Simulation summary

According to LAK with a full core hole on r²SCAN geometries, an O atom (neighbours Zn at 2.00 Å (which has 3 O), In at 2.06 Å (5 O), In at 2.11 Å (5 O); 2.92 Å from the defect) at an O vacancy (charge 0; the missing O was bonded to 3 In and 1 Zn; nearest metals Zn at 1.8 Å, In at 1.9 Å, In at 2.1 Å, In at 2.2 Å and In at 3.6 Å) in amorphous 2:1:1 indium-gallium-zinc oxide (1 eV broadening, energy scale calibrated to ZnO's measured peak) (remark: such values missed their lab check; a learned potential made the glass; includes a lasting rearrangement of the glass) has a photon energy of the 5th of 5 absorption maxima at the oxygen K edge of 545.2 eV. At the DD-PBE0 level, nitrogen substituting for oxygen in amorphous InGaZnO4 with a low density of 5.24 g/cm³ (remark: a learned potential made the glass; not checked against measurements, and a related check on crystals missed) shows a site-to-site variation (standard deviation) of the +1/-1 defect level of 0.24 eV and a standard deviation across defect sites of the +1/-1 thermodynamic transition level measured from the valence band edge of 0.24 eV. At the HSE06 level, Al-site Ni in YAl3N4 in Cm (an ordered alloy, on the 2a site with 4 N neighbours at a mean 1.96 Å) (remark: less sure for a partly filled d or f shell; the host's gap may be too narrow; this method missed its lab check) shows a trap level E_t − E_v (3+/0) of 0.66 eV, a trap depth E_c − E_t (3+/0) of 3.08 eV, a trap level E_t − E_v (0/-) of 1.06 eV, a trap depth E_c − E_t (0/-) of 2.68 eV, a trap level E_t − E_v (-/2-) of 2.83 eV and a trap depth E_c − E_t (-/2-) of 0.91 eV. At the r²SCAN molecular dynamics level, one impact of a neutral 15 eV He atom on bare W(100) slab (incident along the normal, on a line that passes 0.42 Å from W at the top and 1.76 Å from W 1.5 Å below the top, slab at 0 K, depths below the host's highest atom, negative above it) (remark: one trajectory, not a mean) shows a slab kinetic energy at 0.5 fs of 0.00 eV, a slab kinetic energy at 2.9 fs of 0.00 eV, a slab kinetic energy at 5.3 fs of 0.00 eV, a slab kinetic energy at 7.8 fs of 0.00 eV, a slab kinetic energy at 10.5 fs of 0.19 eV and a slab kinetic energy at 11.9 fs of 0.64 eV. At the r²SCAN+rVV10 level, strontium-doped ZrO2 in the polar Pca2_1 phase, Sr on 3.12% of cation sites with compensating V_O on 1.56% of O sites ((001) film at -1% biaxial strain, one quasi-random Zr31SrO63 cell, uniform polarization reversal with oxygen crossing the cation planes, through Pbcm) shows a mean anion displacement between the two polarization states, relative to the cations of 0.683 Å and an effective anion charge averaged over the switching path of -1.98 e. According to ωB97X-D3(BJ), gaseous AlCl3(CO)⁺ (doublet, cation of: carbonyltrichloroaluminium) has a shortest distance from the central aluminum atom to a ligand chlorine atom of 2.025 Å, a longest centre–ligand distance r_max(Al–Cl) of 2.149 Å, an Al–C distance of 2.146 Å, a smallest C–Al–Cl bond angle of 103 deg, a θ_max(C–Al–Cl) of 105 deg and a minimum bond angle θ(Cl–Al–Cl) of 77 deg. According to r²SCAN+rVV10//rev-vdW-DF2, the elementary step SiHCl* + * → SiCl* + H* on NiSi2(111) with Si termination (remark: not checked against measurements) has a ΔE_r (each adsorbed species calculated separately) of -0.05 eV. At the scalar-relativistic PBE0 level, a neutral Fe atom interacting with a neutral Ta atom in vacuum (lowest electronic state found, head-on collision, by centre-of-mass energy) (remark: not checked against measurements; lacks spin-orbit coupling, which matters here) shows a distance of closest approach r_0 at E = 1 eV of 1.626 Å, a distance of closest approach r_0 at E = 3 eV of 1.544 Å, a distance of closest approach r_0 at E = 10 eV of 1.405 Å, a distance of closest approach r_0 at E = 30 eV of 1.242 Å and a distance of closest approach r_0 at E = 100 eV of 1.033 Å. At the PBEsol ΔSCF on r²SCAN+rVV10 geometries level, a Hf atom (in Cl2HHf; bonded to H and 2 Cl, and to 2 O of the surface) of the adsorbed product of the step O-HfCl3* + H2 → O-HfHCl2* + HCl (earlier: HfCl4 binds at O-H and loses Cl as HCl) on (101) face of alpha-cristobalite SiO2 carrying 4.9 hydroxyls per square nanometre as single silanols (coverage 0.61 per nm²) (remark: not checked against measurements; the product may have lower forms; less sure for a transition metal in a compound) shows an E_B(Hf 4f7/2) − E_B(Hf 4f7/2 of Hf bonded to 4 Cl in gas-phase HfCl4) of -1.47 eV. At the ωB97M-V//ωB97X-D3(BJ) level, gaseous Co(OAc)2⁺ (triplet, cation of: bis(acetato)cobalt) shows a quintet–triplet electronic energy gap (E_Q − E_T) of 0.57 eV. According to r²SCAN, an H atom (neighbours Zn at 1.75 Å (which has 3 O), In at 1.90 Å (4 O); nearest O at 2.97 and 2.99 Å) at an O vacancy holding one H (charge +1; as H on metal; the missing O was bonded to 2 In and 2 Zn; nearest metals Zn at 1.9 Å, In at 2.1 Å, In at 2.5 Å, Zn at 3.0 Å and Ga at 3.4 Å) in amorphous 1:1:2 indium-gallium-zinc oxide (remark: such values missed their lab check, which had only other elements; a learned potential made the glass) has a C_Q(²H) of 0.046 MHz and a η_Q of 0.55. According to transition-state theory on r²SCAN+rVV10, H2 adsorbed on a full inhibitor layer of (dimethylamino)trimethylsilane (bound by SiMe3(NMe2) → SiC5H14N* + ½ H2; 1.9 per nm²) on bare Ru(0001) (1.57 nm² cell, gas at 10 Pa) (remark: this method missed its lab check on layers' densities and losses; includes a rearrangement of the surface; the adsorbed molecule has a nearly broken bond) has a log10(equilibrium coverage) of the molecularly adsorbed species at 250 °C, as a fraction of sites and with reactions neglected of -7.4. At the r²SCAN with semicore states level, an O atom (bonded to 1 In and 3 Zn at 1.91 to 2.21 Å) in amorphous indium zinc oxide with an atomic In:Zn ratio of 1:1 (defect-free, quenched sample 4) (remark: such values missed their lab check; a learned potential made the glass) shows a C_Q (e²qQ/h) of ¹⁷O of 2.24 MHz. At the optB88-vdW on rev-vdW-DF2 geometries level, an ordered monolayer of the thiol C8H18S (R-SH → RS* + ½ H2, R = octyl) on (111) face of bare platinum (3.75 molecules per nm², 1 per cell) (remark: not checked against measurements; noisy by about 0.05 eV) shows a bare-substrate work function of 5.98 eV. At the HSE06 level, interstitial O in a stack of amorphous SiO2 between Pt(111) electrodes (1.0 Å from the electrode's outer plane at interface 2, 9.9×10¹³ per cm²) (remark: one site in one model; run without spin; only its sign was checked against measurements) shows a change in electron barrier height, ΔΦ_B,n (positive = higher EWF) of 0.13 eV. At the DD-PBE0 on HSE06 geometries level, Ge on Si's site next to interstitial Cr in diamond cubic Si in Fd-3m (charge +1, spin 5/2, about C2v symmetry, nucleus: Si with 4 Si at 2.33 to 2.42 Å and 1 Cr at 2.47 Å, 2.47 Å from the atom with the most spin, mean of 2 alike) (remark: the isotropic part lacks core polarization) shows an isotropic ²⁹Si hyperfine parameter A_iso of 6.77 MHz and an anisotropic ²⁹Si hyperfine constant b (A∥ = a + 2b) of 0.92 MHz. At the PBE0-D3(BJ)/SMD//B3LYP-D4 with no outer waters level, the aqueous conversion of [HfF(H2O)7]³⁺ (dodecahedral, singlet) to [HfF(H2O)6]³⁺ (pentagonal bipyramidal, singlet) (balanced by liquid water) (remark: not checked against measurements) shows a Gibbs energy change under standard-state conditions at 25 °C of 8.9 kJ mol⁻¹. According to ωB97X-D3(BJ), gaseous TiF2(NMe2) (name: (dimethylamido)difluorotitanium) has a Hirshfeld atomic charge of Ti of 0.63 e, a Hirshfeld atomic charge of each F of -0.28 e, a dimethylamido ligand charge (Hirshfeld) of -0.07 e, a spin population (Hirshfeld) of the titanium atom of 1.00, a Hirshfeld spin density on each fluorine atom of 0.00 and a Hirshfeld α − β electron population of the N(CH₃)₂ fragment of -0.01. According to transition-state theory on HSE06-D3(BJ)//r²SCAN+rVV10, the reaction CH3Cl(g) → CH3* + Cl* (dissociative adsorption; CH3 goes to the C atom and Cl to the Si atom) at an atom of a step's edge and a top atom bonded to it (bare C and bare Si) on H-covered 4H-SiC(0001) with bilayer steps, apart from the reacting sites (2.62 nm² cell) (remark: r2SCAN+rVV10 missed its lab check on barriers) has a log10(rate/s⁻¹) per free site from the gas at 1 Torr, 1100 °C of 3.1, a log10(rate/s⁻¹) per free site from the gas at 1 Torr, 1350 °C of 3.3, a log10(rate/s⁻¹) per free site from the gas at 1 Torr, 1600 °C of 3.5, a log10 of the rate constant in s⁻¹ from the adsorbed state at 1100 °C of 10.4, a log10 of the rate constant in s⁻¹ from the adsorbed state at 1350 °C of 11.0 and a log10 of the rate constant in s⁻¹ from the adsorbed state at 1600 °C of 11.4. At the rev-vdW-DF2 level, the SiH3SiH2SiH2 adsorbate on the silicon-terminated (111) face of C54-structured TiSi2 already covered by 8.8 additional silicon atoms per square nanometer (1.36 nm² cell) shows a nearest-neighbour distance from adsorbate Si to surface Si of 2.35 Å, a longest intra-adsorbate Si-H bond length of 1.50 Å and an intramolecular Si–Si bond length of the adsorbed species of 2.35 Å. According to HISS + transition-state theory with a kT/h prefactor, an O vacancy near the interface of amorphous HfO2 on amorphous InGaZn4O7 (0.2 Å into the amorphous HfO2 from interface 1, total charge +1, reaction: H in the O vacancy → the vacancy + H on a nearby anion) (remark: one path at one site in one model; not checked against measurements) has an order of magnitude, log10(k/s⁻¹), of the forward rate with zero-point vibrational energy correction at 125 °C of -17.7 and an order of magnitude, log10(k/s⁻¹), of the forward rate with zero-point vibrational energy correction at 400 °C of -5.0. According to r²SCAN, Ti at the Σ5 symmetric tilt grain boundary on the (310) plane with [001] tilt axis in fcc Al (one solute atom per 1.01 nm²) (remark: this method missed its lab check; may depend on the cell's size) has a ΔE_seg for the most stable segregation site, bulk Al substitutional reference (negative = attractive) of 0.02 eV. According to r²SCAN-D4//ωB97X-D3(BJ), gaseous InMe2(acac) (name: (acetylacetonato)dimethylindium) (remark: not checked against measurements) has an ionization energy without geometry relaxation of 7.96 eV, an adiabatic ionization energy of 7.79 eV, an adiabatic electron affinity E_ea of 0.31 eV and a first VDE of the corresponding monoanion of 0.66 eV. At the ωB97M-V/SMD//B3LYP-D4 with 12 explicit outer waters plus a DLPNO-CCSD(T) correction found without them level, C7H6NO4⁺ = C7H5NO4 + H⁺ in aqueous solution (ligand, in any protonation state: dipicolinate) (remark: the method's mean absolute error on like measurements is 1.0 log units) shows a pK_a at 25 °C of -0.2. At the ωB97M-V//r²SCAN+rVV10 level, adsorbed Cl2 on a fluorinated α-Al2O3 (0001) surface carrying 15.3 bridging F atoms per nm² (coverage 0.73 per nm², intact) (remark: not checked against measurements) shows an E_ads (negative for stable adsorption) of -0.19 eV. At the r²SCAN level, an In atom (bonded to 6 O; 2.49 Å from the defect) at interstitial H (charge -1; as a hydroxyl; nearest metals In at 2.5 Å, Zn at 2.7 Å, In at 2.7 Å, In at 2.8 Å and In at 3.1 Å) in amorphous 3:1:1 indium-gallium-zinc oxide (remark: not checked against measurements; a learned potential made the glass; it may ionize in a larger cell; metals trap two of the electrons, and in HSE06 such forms are almost never as stable as charge +1; includes a lasting rearrangement of the glass; without the cell's charged background, about 0.2 eV higher per unit of positive charge; with the core hole its sign may differ) shows an In 1s XPS binding energy shift (initial-state approximation) referenced to the mean of all In sites in the defect-free film of -0.15 eV and an initial-state In 1s core-level binding energy shift relative to the same atom in the defect-free structure of -0.44 eV. According to PBEsol ΔSCF on r²SCAN+rVV10 geometries, a C atom (bonded to 3 H and N; one of 2 alike) of intact adsorbed 1,3-dimethylimidazol-2-ylidene on clean (111) surface of copper (coverage 1.14 per nm²) (remark: not checked against measurements; the hole is probably overscreened in this small cell) has a core-level C 1s binding-energy shift (relative to C bonded to 3 H and N in gaseous IMe, after adding the adsorbate-free surface's work function) of -0.68 eV. At the transition-state theory on optB88-vdW//r²SCAN+rVV10 level, the reaction O-H* + MoCl5 → O-MoCl4* + HCl on β-Si3N4(0001) with 6.0 OH and 6.0 NH per nm² (1.50 nm² cell, gas at 10 Pa) (remark: r2SCAN+rVV10 missed its lab check on sticking probabilities; a higher saddle may lie on the way; the slab has a lower form) shows a log10 of the reaction probability at 250 °C of -4.1. At the LDA level, layered hexagonal AlN co-doped with 8.33 cat% Ca and 4.17 cat% Ta, held flat (stress-free, one quasi-random Al42Ca4Ta2N48 cell) (remark: not checked against measurements) shows a lattice parameter a of 3.347 Å and a c lattice parameter of 4.186 Å. At the r²SCAN level, a defect pair of Hf-site Si and an O vacancy in ordered Hf0.5Zr0.5O2 in Pc (an ordered alloy, in its lowest form at each charge) (remark: not checked against measurements) shows a minimum principal component of the elastic dipole tensor for q = 0 (positive = expansive) of 3.5 eV, a median of the three elastic dipole tensor eigenvalues for the defect with charge 0 (positive when the crystal tends to expand) of 7.0 eV and a largest principal value of the elastic dipole tensor in charge state 0 (positive for lattice expansion) of 10.1 eV. According to harmonic transition-state theory on rev-vdW-DF2, the reaction Rh(acac)3* → Rh(CH3C(O)CC(CH3)O)(acac)2* + H* on Al/Rh-terminated RhAl(110) (acac: acetylacetonate) (remark: this method missed its lab check on barriers; the surface itself rearranges; close to its periodic image, so may depend on the cell's size) has a base-10 logarithm of the per-site reverse rate constant in s⁻¹ at 300 °C and unit coverages of -13.7. According to DD-r²SCAN, an interstitial B atom in monoclinic hafnium dioxide in P21/c (net spin 1 μB at charge 0 and 0 μB at charge -1) (remark: one charge is never the lowest (negative U)) has a trap level E_t − E_v (0/-) of 5.28 eV and a trap depth E_c − E_t (0/-) of 1.30 eV.